DFT results

[HSE06] KH3Se2 (Cm): calculated Eg (direct) = 4.04 eV